Task: estimate the r2SCAN ΔSCF result for a Zn atom (neighbours O at 1.93, 1.95, 1.97 and 2.11 Å; nearest metal Ga at 2.87 Å; 2.52 Å from the defect) at interstitial H (charge +1; as a hydroxyl; nearest metals Zn at 2.5 Å, Zn at 2.5 Å, In at 2.6 Å, In at 2.8 Å and In at 3.1 Å) in amorphous form of InGaZnO4 (remark: not checked against measurements; a learned potential made the glass; includes a lasting rearrangement of the glass; without the cell's charged background, about 0.2 eV higher per unit of positive charge).
Answer: core-electron binding energy shift ΔCEBE of Zn 2p from the Zn mean in the defect-free film 0.05 eV